Calculated properties

r²SCAN+rVV10 predicts that ZnAl2GeSe6 (space group C2, monoclinic) has an energy of formation of -0.8 eV/atom. r²SCAN+rVV10 predicts that Hf2S5 (space group P21/m) has an energy of formation of -1.6 eV/atom. r2SCAN gives Rh2CoGa (space group Fm-3m, cubic) an energy of formation of -0.4 eV/atom. r2SCAN predicts that Cr2CoGa (space group P2/m, monoclinic) has an energy of formation of -0.1 eV/atom. r2SCAN predicts that Ba2MnTaO6 (space group P42/mmc, tetragonal) has an energy of formation of -3.0 eV/atom. r2SCAN predicts that Zn3O2 (space group P42/mcm) has an energy of formation of -0.9 eV/atom. r2SCAN predicts that Cu2Au5Al (space group Pbam, orthorhombic) has an energy of formation of -0.2 eV/atom. r2SCAN predicts that Na4MoSe5 (space group P1, triclinic) has an energy of formation of -1.0 eV/atom. r2SCAN gives YAgO2 (space group R-3m, rhombohedral) an energy of formation of -2.5 eV/atom. r²SCAN+U predicts that BaNi2TiO6 (space group C2/m, monoclinic) has an energy of formation of -2.1 eV/atom. r2SCAN gives Ba3WInP4 (space group C2/c, monoclinic) an energy of formation of -0.9 eV/atom. r²SCAN+rVV10 gives Rh3V2O10 (space group P21/c, monoclinic) an energy of formation of -1.7 eV/atom. r²SCAN+rVV10 predicts that Bi2ZrSnS6 (space group P21/m, monoclinic) has an energy of formation of -0.8 eV/atom. r²SCAN+rVV10 predicts that Fr4HgSb2 (space group R-3m, rhombohedral) has an energy of formation of -0.5 eV/atom. r2SCAN gives HfCo6Pd8 (space group P-3, trigonal) an energy of formation of -0.2 eV/atom. r2SCAN gives Sc2InN2 (space group Pmmn) (no spin) an energy of formation of -1.7 eV/atom.